Calculated properties

[r2SCAN] MgO, P_{O} defect, in its lowest form at each charge (remark: not checked against measurements): relaxation volume ΔV_rel of the 0 charge state = 20.9 Å3
[RPBE on rescaled PBEsol geometries] cubic AlCo [Pm3̄m], freestanding [100]-oriented nanowire, 0.78 nm in diameter,, 12 atoms per repeat, as Al6Co6, 300 K, current along the wire (remark: not checked against measurements): ballistic conductance G_b with E_F shifted by -0.2 eV = 8.07 G₀, ballistic conductance G_b with E_F shifted by -0.1 eV = 7.40 G₀, ballistic conductance G_b with E_F shifted by +0.1 eV = 5.70 G₀, ballistic conductance G_b with E_F shifted by +0.2 eV = 4.30 G₀
[LAK ΔSCF on r2SCAN geometries] amorphous phase of In-Ga-Zn-O with 5:1:6 cation stoichiometry, Zn atom (with a share of the trapped electrons; neighbours O at 1.91, 2.12 and 2.13 Å; nearest metal Zn at 2.39 Å; 4.11 Å from the defect) at interstitial H (charge -1; as a hydroxyl; nearest metals Zn at 2.3 Å, Zn at 2.4 Å, Zn at 2.8 Å, Zn at 2.8 Å and In at 2.8 Å) (remark: not checked against measurements; a learned potential made the glass; it may ionize in a larger cell; metals trap two of the electrons, and in HSE06 such forms are almost never as stable as charge +1; includes a lasting rearrangement of the glass; without the cell's charged background, about 0.2 eV higher per unit of positive charge): core-electron binding energy shift ΔCEBE of Zn 2p from the Zn mean in the defect-free film = 0.31 eV
[r2SCAN + T-matrix and Boltzmann transport] rhombohedral GaInZnO₄ [R3m], Se_{O} defect, ordered model, (1 Ga + 3 Zn)-coordinated O site, neutral, averaged over directions (remark: this method missed its lab check; the real, disordered material conducts heat much less well): κ_L at 300 K with 1 × 10¹⁷ defects/cm³ = 24.8 W/m·K, phononic thermal conductivity at 300 K with 1 × 10¹⁸ defects per cubic centimeter = 24.6 W/m·K, κ_L at 300 K with 1 × 10¹⁹ defects/cm³ = 23.6 W/m·K, phonon thermal conductivity at 300 K and a defect density of 1 × 10²⁰ cm⁻³ = 19.3 W/m·K, lattice part of the thermal conductivity at 300 K with 1 × 10²¹ defects per cm³ = 11.9 W/m·K